Calculated properties

r2SCAN+rVV10 run on Li-V co-doped wurtzite AlN with 12.5% Li and 12.5% V on the cation sites, stress-free, Al₃₆Li₆V₆N₄₈ SQS supercell, one configuration (remark: not checked against measurements) finished: a = 3.141 Å, c-axis lattice constant = 4.947 Å
DFT-r2SCAN run on amorphous In-Ga-Zn oxide (In:Ga:Zn = 1:1:2), O atom (bonded to 1 In, 1 Ga and 2 Zn; 3.37 Å from the defect) at an O vacancy holding two H (charge +2; as one H on metal and a hydroxyl; the missing O was bonded to 2 In and 2 Zn; nearest metals In at 2.0 Å, Zn at 2.5 Å, In at 2.8 Å, Zn at 3.1 Å and Zn at 3.5 Å) (remark: such values missed their lab check; a learned potential made the glass) finished: electric quadrupole coupling constant C_Q of the O-17 nucleus = 4.23 MHz, η (EFG) = 0.67
DFT-r2SCAN run on wurtzite Al₀.₆₇Sc₀.₃₃N with 8.33% Ga on the cation sublattice, (0001) film, -3% epitaxial strain, one Al₂₈Sc₁₆Ga₄N₄₈ SQS supercell, single-domain state (remark: the same calculation in r2SCAN+rVV10 missed its lab check) finished: d33,f (clamped film, out-of-plane) = 4.50 pm/V
DFT-r2SCAN run on NiSi (space group Pnma), Li migration by the interstitial mechanism, axes b < a < c (remark: not checked against measurements) finished: migration barrier Em (∥ [010]) = 1.24 eV, activation energy for migration within the (100) plane = 1.30 eV, 3D migration barrier = 1.45 eV, formation energy of the highest transition state for Li migration, referenced to bulk Li = 2.85 eV
PBE0-D3(BJ) run on gaseous Ti(OMe)4(OMe2) finished: shortest Ti-O distance, centre to ligand = 1.798 Å, maximum Ti-O distance between the central atom and its ligands = 2.376 Å, q_IAO of the central Ti = 1.52 e, net Bader charge on the Ti center = 2.34 e
DFT-r2SCAN run on sinoite (disilicon dinitride oxide), nitrogen on the oxygen site complexed with a substitutional fluorine impurity at the oxygen site (NO–FO), net charge 0 e finished: N Bader charge averaged over 2 atoms located 3.7 Å from the center of the defect = -2.30 e, N Bader charge averaged over 2 atoms located 3.8 Å from the center of the defect = -2.31 e
r2SCAN+rVV10 run on Nb on Ir(100) in pseudomorphic registry, 2 monolayers finished: vacuum level relative to the Fermi level = 4.76 eV, minimum first-layer–substrate Ir distance = 2.83 Å, QTAIM (Bader) charge per atom of the first layer = 0.69 e, magnitude of the Hirshfeld spin moment per top-layer atom = 0.00 μ_B, surface d-band center vs. EF, top layer = 0.94 eV
r2SCAN + a Boltzmann size-effect model run on OsSi (space group Pm-3m), (001) top surface, current along [100], single crystal with fully diffuse surfaces (remark: not checked against measurements; its bulk resistivity comes from a calculation that missed its lab check) finished: resistivity at 295 K for a film thickness of 5 nm = 13.2 μΩ-cm, resistivity at 295 K for a film thickness of 10 nm = 9.21 μΩ-cm, resistivity at 295 K for a film thickness of 20 nm = 6.96 μΩ-cm
r2SCAN with semicore states run on amorphous InGaZnO4 of low density (5.53 g/cm³), Ga atom (bonded to 4 O at 1.83 to 1.90 Å), defect-free, quenched sample 8 (remark: such values missed their lab check; a learned potential made the glass) finished: ⁷¹Ga C_Q = -25.8 MHz
transition-state theory on optB88-vdW//r2SCAN+rVV10 run on bare Mo(110), reaction RuCpEt(CO)2 → C9H9O2Ru* + H* (by C-H scission; RuCpEt(CO)2 = dicarbonyl(cyclopentadienyl)(ethyl)ruthenium), 1.12 nm² cell, gas at 10 Pa (remark: r2SCAN+rVV10 missed its lab check on sticking probabilities; with estimated vibrations) finished: Arrhenius activation energy for reaction from the adsorbed state (250 °C) = 0.17 eV, log10 k_fwd (k_fwd in s⁻¹, adsorbed reactant) at 250 °C = 11.4, log10 of the backward rate constant (s⁻¹) at 250 °C = 5.5, log10 of the reactive sticking coefficient at 250 °C = 0.0
DFT-r2SCAN run on L12 Al₃Sc Σ5 (310)[001] symmetric tilt boundary with Al replacing Sc, solute coverage of 1.89 nm⁻² finished: minimum Al-Al distance = 2.84 Å, shortest Al–Sc interatomic distance = 3.17 Å, normal expansion relative to the clean grain boundary = -0.11 Å
scalar-relativistic r2SCAN run on isolated neutral F–W atom pair, energetically most favorable electronic state identified finished: ΔE from the lowest to the next-lowest electronic configuration found at R = 0.2 Å = 0.90 eV, ΔE from the lowest to the next-lowest electronic configuration found at R = 0.25 Å = 0.71 eV, ΔE from the lowest to the next-lowest electronic configuration found at R = 0.35 Å = 0.22 eV, ΔE from the lowest to the next-lowest electronic configuration found at R = 0.4 Å = 0.04 eV, ΔE from the lowest to the next-lowest electronic configuration found at R = 0.45 Å = 0.06 eV, ΔE from the lowest to the next-lowest electronic configuration found at R = 0.5 Å = 0.24 eV
DFT (LDA) run on bilayer of WSSe (S-W-Se from the bottom) on WSe2 sliding from AbA BcB to AbA CaC stacking, anion positions in capital letters, lowest plane first, strained to remove the lattice mismatch (remark: not checked against measurements) finished: peak interlayer shear stress (out of AbA BcB stacking) = 702 MPa
r2SCAN+rVV10 run on SiH₂Cl₂ adsorbed on the clean Ru(0001) surface, coverage 0.99 per nm², reacted: split into SiCl2 (on Ru) and 2 × H (on Ru), 2 Si-H bonds opened finished: net Bader charge of the original adsorbate species = -0.28 e, change in work function on adsorption (ΔΦ) = 0.06 eV
DFT-HSE06 run on fluorine incorporated in place of oxygen in an amorphous oxide of In, Ga and Zn in the atomic ratio 5:1:3 (remark: a learned potential made the glass; not checked against measurements; the sites that gave a value needn't be typical) finished: standard deviation across sites of the reaction energy ΔE for V_O (q = 0) + ½F₂ → filled vacancy (q = +1) at EF = E_CBM = 0.40 eV, standard deviation across sites of the reaction energy ΔE for V_O (q = +2) + ½F₂ → filled vacancy (q = +1) at EF = E_CBM = 0.30 eV
a collision-limit estimate on CCSD(T)//PBE0-D3(BJ) run on gas-phase reaction Al(NH2)3 → Al(NH2)2 + NH2 (remark: not checked against measurements; a structure keeps a stray imaginary mode) finished: maximum possible log10 k∞ at 200 °C, k∞ in s⁻¹ = -30.7, maximum possible log10 k∞ at 300 °C, k∞ in s⁻¹ = -22.2, maximum possible log10 k∞ at 400 °C, k∞ in s⁻¹ = -16.2
B3LYP-D4/C-PCM run on second transition state in the aqueous cleavage of the Si-O bond of Si(CH3)2(CH2OC(O)(C(CH3)(=CH2)))-OCH2CH3 by OH⁻, 3 further explicit waters, etchant at 1 mol/L, associative path; at this point: Si-O breaks finished: Si–O distance to the leaving group = 2.506 Å, magnitude of the imaginary wavenumber = 70 cm-1
CCSD(T)//PBE0-D3(BJ) run on gas-phase reaction TaF4(NHMe) → TaF4 + NHMe (remark: not checked against measurements) finished: BDE at 298 K = 392.5 kJ mol⁻¹
HISS run on O vacancy decorated with NH near the interface of amorphous HfO₂ on amorphous InGaZn₄O₇, distance from interface 1 into the amorphous InGaZn₄O₇: 0.6 Å (remark: one site in one model; the passivant doesn't stay bonded at the defect; includes a wider rearrangement of the stack; the same calculation in HSE06 missed its lab check) finished: Et − Ev (+4/0), a-InGaZn₄O₇ = 1.98 eV
PBE0-D3(BJ)//ωB97X-D3(BJ) run on gas-phase dissociative electron attachment e⁻ + HfBr(NMe2)3 → Hf(NMe2)3 + Br⁻ (remark: not checked against measurements) finished: thermodynamic energy threshold E_thr at 0 K = 1.72 eV
CCSD(T)//ωB97X-D3(BJ) run on gas-phase ion-pair formation e⁻ + TeH(OSiMe3) → TeH⁻ + OSiMe3⁺ (rearranged) + e⁻ (remark: not checked against measurements) finished: thermodynamic energy threshold E_thr at 0 K = 6.73 eV
DFT-r2SCAN run on amorphous phase of In-Ga-Zn-O with 4:1:1 cation stoichiometry, Ga atom (bonded to 4 O; to 5 O without the defect; 3.73 Å from the defect) at an O vacancy (charge 0; the missing O was bonded to 3 In and 1 Zn; nearest metals In at 1.9 Å, In at 2.0 Å, In at 2.4 Å, Zn at 2.7 Å and Ga at 3.6 Å) (remark: such values missed their lab check; a learned potential made the glass; it may ionize in a larger cell) finished: ⁷¹Ga C_Q = -21.3 MHz, η (EFG) = 0.50
transition-state theory on r2SCAN+rVV10 run on a-Si₃N₄ slab terminated by NH₂ (4.3 nm⁻²) and NH (4.3 nm⁻²), tricarbonyl(1,3-cyclohexadiene)ruthenium adsorbed on a full inhibitor layer of acetic acid (bound by AcOH + NH2* → C2H3O2* + NH3; 4.3 per nm²), less one molecule per cell,, A = 1.16 nm², P = 10 Pa (remark: not checked against measurements; one patch of a glass that a learned potential made; the slab has a lower form; with estimated vibrations) finished: log10(equilibrium coverage) of the molecularly adsorbed species at 250 °C, as a fraction of sites and with reactions neglected = -7.2
RPA+rSE@PBEsol//r2SCAN+rVV10 run on GaMe3 adsorbed on Si(100)-(2×1), with one OH and one H on each dimer, and every OH on the same side of the row, molecularly adsorbed at 0.85 per nm² (remark: not checked against measurements) finished: adsorption energy E_ads (negative = exothermic) = -0.91 eV
DFT-HSE06 run on Ge dangling bond backed by two O and one Ge near the GeO₂/Ge(001) interface (model 2), distance from interface 1 into the amorphous GeO₂: 1.2 Å (remark: one site in one model; shallow levels aren't counted) finished: stable defect charge at EF − EV = 0, with EV that of Ge = 1 e, equilibrium defect charge for the Fermi level at EC of Ge = -1 e
HSE06 + Boltzmann transport with a constant mean free path run on Heusler ScNi₂In, cell and coordinates from the r²SCAN meta-GGA (remark: not checked against measurements) finished: transverse Lorentz-force magnetoresistance Δρ/ρ (mean over three axes, B × MFP = 100 T nm) = 0.81 %, transverse Lorentz-force magnetoresistance Δρ/ρ (mean over three axes, B × MFP = 1000 T nm) = 25 %, orbital Δρ/ρ (B ∥ I, three-axis average, Bℓ = 100 T nm) = 0.27 %, orbital Δρ/ρ (B ∥ I, three-axis average, Bℓ = 1000 T nm) = 7.7 %
CCSD(T)//ωB97X-D3(BJ) run on the gas-phase dissociation nPrNH2 → nPr + NH2, parent molecule: propylamine (remark: not checked against measurements) finished: bond dissociation energy D_0 = 3.58 eV
DFT (LDA) run on perovskite (SrTiO₃)_8 containing 1 Ti-site Sc and 1 O-site F, most stable configuration found, fully relaxed, monoclinic Cm, pseudocubic a ≤ b ≤ c (remark: the same calculation in r2SCAN+rVV10 missed its lab check; the cell is polar, so this may be a frozen ferroelectric's response; omits the quantum motion that keeps real SrTiO3 non-polar) finished: a-axis soft-mode frequency = 79 cm-1, soft-mode frequency along the b axis = 39 cm-1, soft-mode frequency (E ∥ c) = 39 cm-1, soft-mode dielectric strength normalised to the sum over all polar phonons (E ∥ a) = 0.28, relative weight of the soft mode in the phonon part of the permittivity (E ∥ b) = 0.13, relative weight of the soft mode in the phonon part of the permittivity (E ∥ c) = 0.13
a collision-limit estimate on PBE0-D3(BJ) run on the gas-phase reaction SnEtCl3 → SnCl3 + Et (remark: not checked against measurements) finished: maximum possible log10 k∞ at 200 °C, k∞ in s⁻¹ = -9.1, maximum possible log10 k∞ at 300 °C, k∞ in s⁻¹ = -4.1, maximum possible log10 k∞ at 400 °C, k∞ in s⁻¹ = -0.6
r2SCAN+rVV10 run on amorphous TiO₂ with 4.1×10¹⁴ OH/cm², HfCl4 adsorbed on a full inhibitor layer of bis(dimethylamino)dimethylsilane (bound by SiMe2(NMe2)2 + H* → SiC4H12N* + C2H7N; 2.0 per nm²), less one molecule per cell,, in-plane cell area 1.46 nm² (remark: not checked against measurements; includes a rearrangement of the surface; one patch of a glass that a learned potential made) finished: adsorption energy of the intact molecule, negative when bound = -1.71 eV
r2SCAN ΔSCF on r2SCAN+rVV10 geometries run on clean W(110), surface W atom (bonded to 10 W, and to Mo of the adsorbate; 0.1 Å below the adsorbate-free surface's top heavy atom) beside intact adsorbed MoO2Cl2, adsorbed at an areal density of 0.88/nm² (remark: its lab check passed, but had no case like this; partly dissociated, with a bond stretched by over 18%; at best metastable, as a reacted form is lower) finished: W 4f7/2 binding energy (referenced to the Fermi level, calibrated to one measured line) = 30.75 eV, ΔEB(W 4f7/2) relative to the substrate line = -0.64 eV, initial-state contribution to the substrate-referenced tungsten 4f7/2 binding-energy shift = -0.62 eV, relaxation contribution to the W 4f7/2 chemical shift with respect to the substrate peak = -0.02 eV
r2SCAN on r2SCAN+rVV10 geometries run on α-cristobalite SiO₂(101) slab with single (Q3) silanols at a coverage of 4.9 nm⁻², intact adsorbed GeF4, adsorbed at an areal density of 0.61/nm² (remark: at best metastable, as a reacted form is lower) finished: change in the vacuum energy level from the adsorbate-free to the adsorbate-covered surface = 0.47 eV